DFT results

At the GGA-PBEsol level, Ti3Co4Ag in C2/m, no. 12 shows a calculated E_gap of 0.0 eV.
According to vdW-DF2, Y substituting for Lu in LuAuAl in P31m (1 in 9) (remark: doubtful: it includes the strain energy of another functional's geometry) has a substitutional energy of -0.3 eV.
At the HSE06 level, Cu at the Pt position (10-fold site) in MoPt2Si3 in Pmc2_1, no. 26 (1 out of 8) shows a substitutional energy of 1.9 eV.
According to GGA-PBEsol, CaLaAl2Si2 in C2/m, no. 12 has a Debye temperature (elastic) of 436.5 K.
At the LDA level, HgIn2PbBr4 in C2/m (remark: doubtful: it relaxed to a cell whose proportions differ from the given one's by over 8%) shows a formation enthalpy of -0.9 eV/atom.
According to r²SCAN, Al at the Mg position in MgCdZn2O4 in P-42m, no. 111 (1 out of 4) (remark: doubtful) has a substitutional energy of -0.8 eV.
According to r²SCAN, a (11-20)-oriented TaSn2 surface in P6_222, no. 180 (11.6 Å thick film) has a specific surface energy of 1.2 J/m2.
According to HSE06, a (100)-oriented BaGaAlTe4 surface in P4/nbm, no. 125 (16.8 Å thick film) has an ionization potential of 5.9 eV.
According to HISS, a (010)-oriented CdSiN2 surface in Pna2_1, no. 33 (13.3 Å thick film) has a calculated E_gap of 3.3 eV.
According to r²SCAN, a neutral Ca-on-Sr antisite in SrCa2Ir in Cmcm (24-atom cell) has a N(E) within ~0.4 eV of E_F of 0.506 states/eV per atom.
According to EV93, Bi at the Sn position in Rh4Zn2SnSi in P4/mmm, no. 123 (1 out of 4) has a N(E) within ~0.4 eV of E_F of 0.335 states/eV per atom.
At the rev-vdW-DF2 level, V2Pd3 in Cmcm, no. 63 shows a N(E) within ~0.2 eV of E_F of 1.316 states/eV per atom.
At the GGA-PBEsol level, Ti8In in I4/mmm, no. 139 shows a cell volume per atom of 17 Å³ per atom.
At the HSE06 level, CeNiAl3Si in Cm, no. 8 shows a formation enthalpy of -0.6 eV/atom.
According to SOGGA, La3Mo2WN6 in C2/m, no. 12 has a cell volume per atom of 14 Å³ per atom.
At the r2SCAN+D3(BJ)-ATM level, the (11-20) surface of Ca4S3 in R-3m (9.9 Å film) shows a N(E) within ~0.2 eV of E_F of 0.314 states/eV per atom.
According to GGA-PBEsol, Ge at the Nb position in cubic perovskite BaNbO3 in Pm-3m, no. 221 (1 out of 8) (remark: doubtful) has a substitutional energy of 4.1 eV.
According to r²SCAN, Sn at the Sb position in InAlPSb in Cc, no. 9 (1 out of 8) (remark: doubtful: the moment doesn't fit the electron count, so bands are partly filled on this k-mesh) has a total magnetization of the cell of 0.833 μ_B and a maximum spin magnetic moment on a single atom of 0.137 μ_B.
At the GGA-PBEsol level, a (110)-oriented YIrGe surface in Pnma, no. 62 (3.6 Å thick film) shows a specific surface energy of 1.8 J/m2.
According to OFR2, a neutral Sr vacancy in Sr2MgPoO6 in C2/m, no. 12 (pure-element reservoirs, 30-atom supercell) (remark: doubtful: it includes the strain energy of another functional's geometry) has a formation energy of 9.4 eV.
At the HSE06+D3 level, an isolated sheet of Ag2HfCl6 in P-31m, no. 162 (layer count 3) (remark: doubtful: the cell may not be fully relaxed) shows an EA of 3.9 eV.
At the HSE06 level, a neutral Zn vacancy (site 1 of 3) in Cd4Zn3Se2Te5 in R3m (42-atom cell, from the pure elements) (remark: doubtful: it includes the strain energy of another functional's geometry) shows a formation energy of 3.3 eV.
At the GGA-PBEsol level, a (100) surface slab of Ni2InSn2 (~9 Å thick ({100} of the parent tetragonal lattice)) shows a work function Φ of 4.4 eV.
At the TPSS level, a sheet of GaSe2 in P-1 (2 layers) shows a calculated E_gap of 0.7 eV.
At the HSE06 level, a (100)-oriented SrRhGa surface in P4/nmm, no. 129 (17.4 Å thick film) shows a work function Φ of 2.7 eV.
According to LDA, Cr substituting for Cu in delafossite CuGaO2 in R-3m (25% Cr) has a total magnetization of the cell of 4.968 μ_B and a maximum spin magnetic moment on a single atom of 3.552 μ_B.
According to GGA-PBEsol, a (10-11)-oriented Pd2CuIn4 surface in R-3m, no. 166 (3.6 Å thick film) has a work function Φ of 4.0 eV.
At the PET-OMat-S (machine-learned potential) level, In substituting for Pd in SrPdZnGe2 in I-4m2 (1 in 5) shows a substitutional energy of 1.0 eV.
At the r2SCAN+SOC level, Au at the Ag position (site 4 of 5) in Ag5Al7 in Pm, no. 6 (1 out of 10) shows a N(E) within ~0.4 eV of E_F of 0.301 states/eV per atom.
According to vdW-DF3-opt1, a (11-20)-oriented RbNaHgF6 surface in P312, no. 149 (8.8 Å thick film) (remark: doubtful: the gap is so narrow that the bands may be crossed or inverted) has a calculated direct gap E_g,dir of 0.151 eV.
At the HSE06 level, Fe substituting for Zn in wurtzite ZnSe in P63mc (12.5% Fe) shows a calculated largest eigenvalue gap in the neighborhood of the Fermi level of 2.285 eV, a calculated energy gap between occupied and unoccupied states of 2.285 eV, a total magnetization of the cell of 4 μ_B and a maximum spin magnetic moment on a single atom of 3.596 μ_B. Experiment gives undoped ZnSe (wurtzite, P63mc) a band gap of 2.8 eV (300 K, direct).
According to r²SCAN, Cs2PtI2Br2 in Pmm2, no. 25 has an isotropic shear modulus μ (Hill approximation) of 5.30 GPa, a modulus of elasticity (Hill average) of 13.27 GPa, a Poisson's ratio ν_H in the Hill approximation of 0.251, a speed of sound (longitudinal, polycrystalline) of 1.899 km/s, an isotropic aggregate V_S of 1.095 km/s and a Debye temperature (elastic) of 100.4 K.